Simulation summary

r2SCAN gives vacancy-mediated Si diffusion in divanadium nitride in P-31m, trigonal (V-site substitutional–vacancy pair, vacancy also on the V site) (remark: not checked against measurements; activation energies built on it missed their lab check) an activation energy for migration in the [001] direction of 2.75 eV, an upper limit on the migration energy for diffusion in all three dimensions of 2.86 eV and a peak energy of the highest impurity–vacancy exchange step, measured from the most strongly bound impurity–vacancy pair of 2.59 eV.
optB88-vdW//rev-vdW-DF2 gives the dissociation of adsorbed SiH4 into adsorbed SiH3 and H on CO-precovered Ni/Si-terminated NiSi(111) (8.6 CO/nm²) (1.16 nm² of surface per periodic cell) (remark: the same calculation in rev-vdW-DF2 missed its lab check on clean surfaces' barriers; the surface itself rearranges; the layer rearranges into a higher form than its reference, and a lower one may exist; the barrier may be too low, as DFT didn't follow the whole path) a forward activation barrier from the adsorbed reactant of 1.34 eV, an Ea of the reverse step, with the products adsorbed apart as the reference of 1.77 eV and a transition-state energy relative to the gas-phase reactant of 0.97 eV.
harmonic transition-state theory on rev-vdW-DF2 predicts that the reaction H2* → 2 H* on Si-terminated IrSi(011) (axes b < a < c) precovered with 15.3 Si per nm² (1.57 nm² cell) (remark: this method missed its lab check on clean surfaces' barriers; a stray imaginary mode, so a lower structure may lie near; the layer is metastable) has a log10 of the forward rate constant in s⁻¹ at 200 °C of 3.4, a log10 of the forward rate constant in s⁻¹ at 300 °C of 4.4 and a log10 of the forward rate constant in s⁻¹ at 400 °C of 5.1.
r2SCAN predicts that Be_Al-Zr_Al in wurtzite aluminum nitride in P6_3mc, hexagonal (charge +1, C1 symmetry, atom: the defect's Be, with 3 N as neighbours) has a maximum eigenvalue of the atom's 3×3 on-site Hessian block (all other atoms frozen) of 15.6 eV/Å², an intermediate principal value of the onsite force-constant tensor Φii (all other atoms clamped) of 13.2 eV/Å² and a smallest eigenvalue of the on-site force-constant matrix with all other atoms held fixed of 6.68 eV/Å².
r2SCAN gives polar orthorhombic (Pca21) HfO2 with Sc on 6.25% of the cation sites and H on 3.12% of the anion sites (0 GPa, Hf30Sc2O62H2 quasirandom supercell, single configuration, single domain, 1-axis on the long axis, 3-axis on the polarization vector as defined from cubic fluorite) (remark: not checked against measurements) an e33 of -1.14 C m⁻², an e31 of -1.71 C m⁻², an e32 of -1.41 C m⁻², an e15 of -0.28 C m⁻² and an e24 of 0.54 C m⁻².
ωB97M-V//ωB97X-D3(BJ) gives the product complex of the gas-phase protolysis Ir(acac)(CO)2 + HBr → IrBr(CO)2 + Hacac (singlet; Hacac: acetylacetone (enol), acac: acetylacetonate) (remark: not checked against measurements) an enthalpy relative to the separated reactants at 298 K of -58.7 kJ/mol.
B3LYP-D4/C-PCM gives the second transition state in the aqueous cleavage of the Si-O bond of SiF3-OAl(OH)2(H2O) (a cluster model of a silicate of Al) by HF (3 further explicit waters, etchant at 1 mol/L, associative path; at this point: H transfer) a Si-O bond distance (bond to the leaving group) of 1.678 Å and an imaginary frequency (absolute value) of 495 cm⁻¹.
PBEsol gives the band of the wag of CH2 bonded to C and N (mixed with the umbrella of CH3 bonded to C; the lower in wavenumber of 2 such; one mode per cell) at the reacting site after the step O-H* + SiMe3(NEt2) → O-SiMe2(NEt2)* + CH4 on SiO2(101) (α-cristobalite, 4.9 single silanols/nm²) (cell covering 1.6 square nanometres) (remark: not checked against measurements; the product may have lower forms; rough, from few k-points) a total in-plane IR intensity per cell (both components added) of 9.1 km/mol.
ωB97M-V//r2SCAN+rVV10 gives the etch step F2(g) → F (on 1 O) + F (on 1 W) (F2 breaking its F-F bond) on clean m-WO3(001) (simulation cell with a 1.08 nm² cross-section parallel to the surface) (remark: not checked against measurements) an adsorption energy E_ads prior to reaction, with negative values for exothermic adsorption of -0.19 eV and a ΔE_rxn (separated reactants → product) of -1.30 eV.
ωB97X-D3(BJ) gives the reaction of Hf(N(CH3)2)4 with SiH(CH3)3 in the gas phase to give HfH(N(CH3)2)3 and Si(CH3)3(N(CH3)2) a change in entropy from reactants to products at 298 K and 1 bar of 1.6 J/(mol K) and a ΔZPE of reaction of 0.4 kJ/mol.
HSE06 on r2SCAN geometries predicts that bromine-doped CdTe (F-43m) with a dopant concentration of 4.5×10²⁰ atoms/cm³ (3.12% of the tellurium replaced) (ordered neutral dopants, r2SCAN+rVV10 lattice parameters of the pristine host, spin-orbit coupling neglected) (remark: this method missed its lab check) has a Burstein–Moss shift ΔEBM (undoped host, rigid bands, same electron concentration) of 1.142 eV, an optical effective mass m*_opt from rigidly filling the undoped host's conduction band with as many electrons of 0.342 m_e and an unscreened plasma frequency ħω_p (rigid-band model of the undoped host, same electron density) of 1.35 eV.
HSE06 gives the oxygen interstitial (O_i) in the vicinity of the SiO2–4H-SiC(11-20) interface (1.7 Å into amorphous SiO2 from interface 1, bonded to 1 O + 1 Si at charge 0 and to 2 Si at charge -2) (remark: one site in one model; its rebonding leaves an atom further out short of a bond; its depth differs with its charge; this method missed its lab check) a C-13 A_iso for the atom with the most unpaired spin in the -1 charge state of 90.2 MHz.